{"formula": "As1 Ge3 Te4", "sg": "Imm2, #44", "xc": "r²SCAN+rVV10", "Drude plasma frequency [eV]": 4.68, "Fermi velocity v_F (rms) [×10⁵ m/s]": 8.26, "figure of merit ρ_0λ [×10⁻¹⁶ Ω m²]": 20.5, "minimum plasma frequency [eV]": 4.58, "ħω_p (max) [eV]": 4.88, "ρ_0λ along the best axis [×10⁻¹⁶ Ω m²]": 19.3}
{"formula": "Cs3Bi2F9", "sg": "P321", "xc": "DFT (r2SCAN)", "cesium 5p occupation number per atom": 6.0, "barycentre of the filled part of the Cs 5p band referenced to the valence band edge E_v [eV]": -6.48, "bismuth 6s occupation number per atom": 1.8, "barycentre of the filled part of the Bi 6s band referenced to the valence band edge E_v [eV]": -7.54, "bismuth 6p occupation number per atom": 1.0, "barycentre of the filled part of the Bi 6p band referenced to the valence band edge E_v [eV]": -4.16}
{"formula": "N2 Sn3 Sr9", "sg": "P-3m1, #164", "xc": "DFT (r2SCAN)", "tin 5s occupation number per atom": 1.7, "mean energy of the filled tin 5s states measured from the Fermi level [eV]": -6.15, "tin 5p occupation number per atom": 4.3, "mean energy of the filled tin 5p states measured from the Fermi level [eV]": -0.67, "nitrogen 2p occupation number per atom": 4.9, "mean energy of the filled nitrogen 2p states measured from the Fermi level [eV]": -1.54}
{"formula": "Au1 Cu1 Mn1 Zn1", "sg": "F-43m, #216", "xc": "DFT (r2SCAN)", "L* (CIELAB colour)": 80, "a* coordinate in CIELAB color space": 7, "b* coordinate in CIELAB colour space": 29, "CIELAB chroma C*": 30}
{"formula": "CsGdZnTe3", "sg": "Cmcm", "xc": "r²SCAN+rVV10", "incompressibility [GPa]": 22}
{"formula": "C3 Ge3 Nb2 Ta4", "sg": "C2/c, #15", "xc": "DFT (r2SCAN)", "niobium electric field gradient (V_zz) [×10²¹ V/m²]": -0.75, "EFG asymmetry parameter η at the Nb site": 0.39, "unsigned quadrupole coupling constant (QCC) of Nb [MHz]": 5.83, "highest Nb NQR frequency [MHz]": 0.960}
{"formula": "Ni1 P3 Si3", "sg": "P2₁, #4", "xc": "DFT (r2SCAN)", "nickel 3d occupation number per atom": 8.8, "mean energy of the filled nickel 3d states measured from the Fermi level [eV]": -3.45, "silicon 3p occupation number per atom": 2.6, "phosphorus 3p occupation number per atom": 3.6, "mean energy of the filled phosphorus 3p states measured from the Fermi level [eV]": -5.05}
{"formula": "Ca1 Mg3 Rh4", "sg": "P4/mmm, #123", "xc": "DFT (r2SCAN)", "shear modulus [GPa]": 53.3, "Young's modulus [GPa]": 137, "Poisson ratio": 0.29, "ρ [g cm⁻³]": 6.85, "bulk modulus [GPa]": 108, "elastic anisotropy index Aᵁ": 0.15}